{"formula": "gas-phase reaction of IrF6 with (CH3)3CNH2 to form Ir((CH3)3CNH)F5 by proton transfer and HF elimination", "xc": "ωB97X-D3(BJ)", "activation entropy at 298 K and 1 bar (from separated reactants, quartet path) [J/(mol K)]": -133.1, "zero-point contribution to the activation enthalpy (from separated reactants, quartet path) [kJ/mol]": -9.4}
{"formula": "protolytic elimination of HCl from MoCl5 + H2O2 to form Mo(OOH)Cl4 in the gas phase", "xc": "ωB97X-D3(BJ)", "activation entropy at 298 K and 1 bar (from separated reactants, doublet path) [J/(mol K)]": -169.7, "zero-point contribution to the activation enthalpy (from separated reactants, doublet path) [kJ/mol]": -9.3}
{"formula": "protolytic elimination of CH4 from B(CH3)3 + HCOOH to form B(CH3)2(OCHO) in the gas phase", "xc": "ωB97X-D3(BJ)", "activation entropy at 298 K and 1 bar (from separated reactants, singlet path) [J/(mol K)]": -194.3, "zero-point contribution to the activation enthalpy (from separated reactants, singlet path) [kJ/mol]": 2.7}
{"formula": "gas-phase reaction HfI4 + Si(OCH3)(OSiH3)3 → Hf(CH3O)I3 + SiI(OSiH3)3", "case": "second reactant: a molecular model of a methoxy group; surface modeled: silica", "xc": "ωB97X-D3(BJ)", "remark": "another of the model's groups binds in the highest saddle, which may lie too low", "activation entropy at 298 K and 1 bar (from separated reactants, singlet path) [J/(mol K)]": -250.1, "zero-point contribution to the activation enthalpy (from separated reactants, singlet path) [kJ/mol]": 7.4}
{"formula": "gas-phase protolysis CoCp(CO)2 + HCl → CoCl(CO)2 + CpH", "xc": "ωB97X-D3(BJ)", "activation entropy at 298 K and 1 bar (from separated reactants, singlet path) [J/(mol K)]": -148.7, "zero-point contribution to the activation enthalpy (from separated reactants, singlet path) [kJ/mol]": -1.2}
{"formula": "gas-phase protolysis CoCp2 + HCl → CoCpCl + CpH", "xc": "ωB97X-D3(BJ)", "activation entropy at 298 K and 1 bar (from separated reactants, doublet path) [J/(mol K)]": -143.3, "zero-point contribution to the activation enthalpy (from separated reactants, doublet path) [kJ/mol]": 16.4}
{"formula": "gas-phase reaction Hf(CH3CH(CH3)O)4 + SiH3OH → Hf(CH3CH(CH3)O)3(OSiH3) + CH3CH(CH3)OH", "case": "second reactant: a molecular model of a lone silanol, in its smallest model; surface modeled: silica", "xc": "ωB97X-D3(BJ)", "activation entropy at 298 K and 1 bar (from separated reactants, singlet path) [J/(mol K)]": -217.8, "zero-point contribution to the activation enthalpy (from separated reactants, singlet path) [kJ/mol]": -0.2}
{"formula": "exchange reaction SiBr4(g) + SiH3N(CH3)2(g) → SiBr3N(CH3)2(g) + SiH3Br(g)", "xc": "ωB97X-D3(BJ)", "activation entropy at 298 K and 1 bar (from separated reactants, singlet path) [J/(mol K)]": -199.0, "zero-point contribution to the activation enthalpy (from separated reactants, singlet path) [kJ/mol]": 10.3}
{"formula": "gas-phase reaction CH3CH2SH + Si(NH2)4 → NH3 + Si(NH2)3(SCH2CH3)", "case": "second reactant: a molecular model of an amino group; surface modeled: silicon nitride", "xc": "ωB97X-D3(BJ)", "activation entropy at 298 K and 1 bar (from separated reactants, singlet path) [J/(mol K)]": -168.4, "zero-point contribution to the activation enthalpy (from separated reactants, singlet path) [kJ/mol]": 10.7}
{"formula": "reaction of CoCl2 with SiH4 to form Co(SiH3)Cl and HCl in the gas phase", "xc": "ωB97X-D3(BJ)", "activation entropy at 298 K and 1 bar (from separated reactants, quartet path) [J/(mol K)]": -106.0, "zero-point contribution to the activation enthalpy (from separated reactants, quartet path) [kJ/mol]": -5.8}
{"formula": "exchange reaction Al(CH3)3(g) + Si2H6(g) → AlH(CH3)2(g) + CH3SiH2SiH3(g)", "xc": "ωB97X-D3(BJ)", "activation entropy at 298 K and 1 bar (from separated reactants, singlet path) [J/(mol K)]": -176.1, "zero-point contribution to the activation enthalpy (from separated reactants, singlet path) [kJ/mol]": 12.9}
{"formula": "the gas-phase reaction Si(CH3)3(OCH3) + Si(OH)(OSiH3)3 → Si(CH3)3(OSi(OSiH3)3) + CH3OH", "case": "second reactant: a molecular model of a lone silanol; surface modeled: silica", "xc": "ωB97X-D3(BJ)", "activation entropy at 298 K and 1 bar (from separated reactants, singlet path) [J/(mol K)]": -226.6, "zero-point contribution to the activation enthalpy (from separated reactants, singlet path) [kJ/mol]": 6.3}
{"formula": "the gas-phase protolysis MoF6 + (CH3)2NNH2 → Mo(CH3N(CH3)NH)F5 + HF", "xc": "ωB97X-D3(BJ)", "activation entropy at 298 K and 1 bar (from separated reactants, singlet path) [J/(mol K)]": -190.1, "zero-point contribution to the activation enthalpy (from separated reactants, singlet path) [kJ/mol]": 0.2}
{"formula": "the gas-phase protolysis NbBr5 + HCl → NbBr4Cl + HBr", "xc": "ωB97X-D3(BJ)", "activation entropy at 298 K and 1 bar (from separated reactants, singlet path) [J/(mol K)]": -143.9, "zero-point contribution to the activation enthalpy (from separated reactants, singlet path) [kJ/mol]": -3.5}
{"formula": "gas-phase reaction CH3CH2SH + Si(OCH3)(OSiH3)3 → Si(OH)(OSiH3)3 + CH3CH2SCH3", "case": "second reactant: a molecular model of a methoxy group; surface modeled: silica", "xc": "ωB97X-D3(BJ)", "activation entropy at 298 K and 1 bar (from separated reactants, singlet path) [J/(mol K)]": -198.4, "zero-point contribution to the activation enthalpy (from separated reactants, singlet path) [kJ/mol]": -3.2}
{"formula": "exchange reaction TaBr5(g) + SiCl4(g) → TaBr4Cl(g) + SiBrCl3(g)", "xc": "ωB97X-D3(BJ)", "activation entropy at 298 K and 1 bar (from separated reactants, singlet path) [J/(mol K)]": -176.3, "zero-point contribution to the activation enthalpy (from separated reactants, singlet path) [kJ/mol]": 1.6}
{"formula": "gas-phase reaction MoOF4 + Si(CH3)(OSiH3)3 → MoO(CH3)F3 + SiF(OSiH3)3", "case": "second reactant: a molecular model of a methyl; surface modeled: a low-k organosilicate", "xc": "ωB97X-D3(BJ) (ωB97X-V for some structures)", "remark": "another of the model's groups binds in the highest saddle, which may lie too low", "activation entropy at 298 K and 1 bar (from separated reactants, singlet path) [J/(mol K)]": -198.8, "zero-point contribution to the activation enthalpy (from separated reactants, singlet path) [kJ/mol]": 1.8}
{"formula": "the gas-phase oxidative addition Co(CO)2(NO) + CH3CH2I → Co(C2H5)I(CO)2(NO)", "xc": "ωB97X-D3(BJ)", "remark": "spin-contaminated", "activation entropy at 298 K and 1 bar (from separated reactants, singlet path) [J/(mol K)]": -172.8, "zero-point contribution to the activation enthalpy (from separated reactants, singlet path) [kJ/mol]": -1.7}
{"formula": "ZnCl + SiCl4 abstraction channel of the gas-phase ZnCl2 + SiCl3 reaction", "xc": "ωB97X-D3(BJ)", "activation entropy at 298 K and 1 bar (from separated reactants, doublet path) [J/(mol K)]": -146.7, "zero-point contribution to the activation enthalpy (from separated reactants, doublet path) [kJ/mol]": 1.6}
{"formula": "gas-phase reaction Hf(CH3O)(MeCp)2(CH3) + cyclo[NHSiH2NHSiH2] → Hf(cyclo[NSiH2NHSiH2])(CH3O)(MeCp)2 + CH4", "case": "second reactant: a molecular model of a silazane ring of two Si; surface modeled: silicon nitride", "xc": "ωB97X-D3(BJ)", "remark": "a structure keeps a stray imaginary mode", "activation entropy at 298 K and 1 bar (from separated reactants, singlet path) [J/(mol K)]": -205.4, "zero-point contribution to the activation enthalpy (from separated reactants, singlet path) [kJ/mol]": -1.9}
{"formula": "the gas-phase reaction CoCp(CO) + Si(OH)(NH2)3 → CoH(OSi(NH2)3)Cp(CO)", "case": "second reactant: a molecular model of a silanol on nitride; surface modeled: silicon nitride", "xc": "ωB97X-D3(BJ)", "activation entropy at 298 K and 1 bar (from separated reactants, triplet path) [J/(mol K)]": -182.3, "zero-point contribution to the activation enthalpy (from separated reactants, triplet path) [kJ/mol]": -9.9}
{"formula": "the gas-phase oxidative addition Ir(acac)(cod) + Si2H6 → Ir(SiH3)2(acac)(cod)", "case": "acac: acetylacetonate, cod: 1,5-cyclooctadiene", "xc": "ωB97X-D3(BJ)", "activation entropy at 298 K and 1 bar (from separated reactants, singlet path) [J/(mol K)]": -183.1, "zero-point contribution to the activation enthalpy (from separated reactants, singlet path) [kJ/mol]": 8.5}
{"formula": "reaction of SiCl4 with SiHCl3 to form Si2Cl6 and HCl in the gas phase", "xc": "ωB97X-D3(BJ)", "activation entropy at 298 K and 1 bar (from separated reactants, singlet path) [J/(mol K)]": -154.8, "zero-point contribution to the activation enthalpy (from separated reactants, singlet path) [kJ/mol]": -6.5}
{"formula": "gas-phase reaction HfCp2Cl2 + B(OH)(OSiH3)2 → Hf(OB(OSiH3)2)Cp2Cl + HCl", "case": "second reactant: a molecular model of boron's hydroxyl; surface modeled: silica", "xc": "ωB97X-D3(BJ)", "activation entropy at 298 K and 1 bar (from separated reactants, singlet path) [J/(mol K)]": -210.2, "zero-point contribution to the activation enthalpy (from separated reactants, singlet path) [kJ/mol]": -7.4}
{"formula": "YCl2 + HCl abstraction channel of the gas-phase H + YCl3 reaction", "xc": "ωB97X-D3(BJ)", "activation entropy at 298 K and 1 bar (from separated reactants, doublet path) [J/(mol K)]": -71.6, "zero-point contribution to the activation enthalpy (from separated reactants, doublet path) [kJ/mol]": 16.5}
{"formula": "the gas-phase oxygen transfer CuCl + N2O → CuOCl + N2", "xc": "ωB97X-D3(BJ)", "remark": "spin-contaminated", "activation entropy at 298 K and 1 bar (from separated reactants, singlet path) [J/(mol K)]": -120.2, "zero-point contribution to the activation enthalpy (from separated reactants, singlet path) [kJ/mol]": -6.7}
{"formula": "gas-phase insertion NbH3Cp2 + SiH2 → NbH2(SiH3)Cp2", "xc": "ωB97X-D3(BJ)", "activation entropy at 298 K and 1 bar (from separated reactants, singlet path) [J/(mol K)]": -154.4, "zero-point contribution to the activation enthalpy (from separated reactants, singlet path) [kJ/mol]": 12.9}
{"formula": "protolytic elimination of HBr from MoO2Br2 + H2O2 to form MoO2(OOH)Br in the gas phase", "xc": "ωB97X-D3(BJ)", "activation entropy at 298 K and 1 bar (from separated reactants, singlet path) [J/(mol K)]": -172.8, "zero-point contribution to the activation enthalpy (from separated reactants, singlet path) [kJ/mol]": -7.5}
{"formula": "gas-phase oxygen transfer Ru(tmm)(CO)2 + N2O → RuO(tmm)(CO)2 + N2", "case": "tmm: trimethylenemethane", "xc": "ωB97X-D3(BJ)", "activation entropy at 298 K and 1 bar (from separated reactants, singlet path) [J/(mol K)]": -127.3, "zero-point contribution to the activation enthalpy (from separated reactants, singlet path) [kJ/mol]": -8.3}
{"formula": "exchange reaction SiH2Cl2(g) + AlH3(g) → SiH3Cl(g) + AlH2Cl(g)", "xc": "ωB97X-D3(BJ)", "activation entropy at 298 K and 1 bar (from separated reactants, singlet path) [J/(mol K)]": -144.6, "zero-point contribution to the activation enthalpy (from separated reactants, singlet path) [kJ/mol]": 11.4}
{"formula": "reaction of SiBr4 with SiH4 to form SiH3SiBr3 and HBr in the gas phase", "xc": "ωB97X-D3(BJ)", "activation entropy at 298 K and 1 bar (from separated reactants, singlet path) [J/(mol K)]": -126.0, "zero-point contribution to the activation enthalpy (from separated reactants, singlet path) [kJ/mol]": -0.7}
{"formula": "the gas-phase reaction Ru(dmbd)(CO)2 + Si(OH)(NH2)3 → RuH(OSi(NH2)3)(dmbd)(CO)2", "case": "second reactant: a molecular model of a silanol on nitride; surface modeled: silicon nitride; dmbd: 2,3-dimethylbutadiene", "xc": "ωB97X-D3(BJ)", "activation entropy at 298 K and 1 bar (from separated reactants, singlet path) [J/(mol K)]": -204.1, "zero-point contribution to the activation enthalpy (from separated reactants, singlet path) [kJ/mol]": -6.6}